Calculated properties

CaLa₂FeO₆ (C2/m, #12) by r²SCAN+U => volume 13.4 Å³/atom